Calculated properties

At the scalar-relativistic PBE0 level, an isolated pair of neutral Sr and Ag atoms (lowest electronic state found, relative to the separate atoms) (remark: not checked against measurements) shows an interaction potential at an internuclear distance of 1.3 Å of 54.25 eV, an interaction potential at an internuclear distance of 1.4 Å of 35.94 eV, an interaction potential at an internuclear distance of 1.5 Å of 23.96 eV, an interaction potential at an internuclear distance of 1.6 Å of 15.98 eV, an interaction potential at an internuclear distance of 1.8 Å of 7.035 eV and an interaction potential at an internuclear distance of 2 Å of 2.871 eV.
According to r2SCAN on HSE06 geometries, the vacancy-hydrogen pair (V(O)–H(i)) in alpha-quartz silicon(IV) oxide (P3221) (charge 0, spin 1/2, about C1 symmetry, nucleus: H with 1 Si at 1.45 Å, part of the defect, 2.79 Å from the atom with the most spin) (remark: this charge is never the stable one) has a ¹H isotropic hyperfine coupling constant of 1.37 MHz, an electron–nuclear dipolar coupling A_dip of ¹H (A∥ = A_iso + 2A_dip) of 1.53 MHz and a net spin within the atom's Voronoi cell of 0.002 electrons.